Calculated properties

formula  symmetry  case  theory  remark  mean electronic relative permittivity  long-wavelength refractive index (mean over directions)
trigonal ordered Mg0.5Cd0.5S0.25Se0.75  #156  biaxially strained by +2% in the (11-20) plane, cell otherwise fixed  PBEsol  doubtful  5.793  2.407
Ca5B3O9F  Cm  at 6 GPa  PBEsol  -  3.045  1.745